## FrScTe2 in P63/mmc
HSE06 results
θD from elastic constants: 173.6 K

## AgCu₅ in P4/mmm, 5 GPa
LDA results
DOS within ~0.2 eV of EF: 0.295 states/eV per atom

## Cs₃F₂Br in P-3m1, (10-10)-plane biaxial strain: -4.5%, cell clamped out of plane
r2SCAN results
lowest optical phonon frequency at Γ (imaginary shown as negative): 51.27 cm-1
mean clamped-ion dielectric constant: 2.567
polarization-averaged long-wavelength refractive index: 1.602

## CaAgI₂Br in C2
PBEsol+D3(BJ) results
mh* (harmonic average over directions): 1.127 m₀